Q: What does HSE06-D3(BJ)//r2SCAN+rVV10 with a CCSD(T) cluster correction give for the reaction SnH4(g) + H* → SnH3* + H2(g) (exchange with a surface group; the two bonds swap partners) at a surface Si atom that is rebonded to a step on stepped Si(001)-2x1:H surface, SB steps, rebonded edge structure (4.73 nm² supercell) (remark: not checked against measurements)?
A: The pre-reaction adsorption energy, negative when bound is -0.33 eV, the reaction energy after desorption of the gaseous product, relative to the separated reactants is -0.54 eV, the ΔE_rxn from the separated reactants to the adsorbed products, prior to desorption is -0.57 eV and the product desorption energy is 0.03 eV.